Simulation summary

harmonic transition-state theory on optB88-vdW//rev-vdW-DF2 run on surface reaction PFO_ads → PF_ads + O_ads on single-crystal Mo(110) (remark: the same calculation in rev-vdW-DF2 missed its lab check on barriers) finished: log10 of the forward rate constant in s⁻¹ (200 °C) = 8.9, log10 of the forward rate constant in s⁻¹ (300 °C) = 9.6, log10 of the forward rate constant in s⁻¹ (400 °C) = 10.1, log10 of the backward rate constant in s⁻¹ (300 °C, per site at unit coverages) = -3.5
harmonic transition-state theory on optB88-vdW//rev-vdW-DF2 run on the reaction dmpd* + O* → CH3C(CH)CHC(CH2)CH3* + OH* on Ru(10-15), dmpd: 2,4-dimethylpentadienyl (remark: the same calculation in rev-vdW-DF2 missed its lab check on barriers) finished: log10 of the forward rate constant in s⁻¹ (200 °C, per site at unit coverages) = -5.9, log10 of the forward rate constant in s⁻¹ (300 °C, per site at unit coverages) = -2.5, log10 of the forward rate constant in s⁻¹ (400 °C, per site at unit coverages) = -0.1, log10 of the backward rate constant in s⁻¹ (300 °C, per site at unit coverages) = 4.0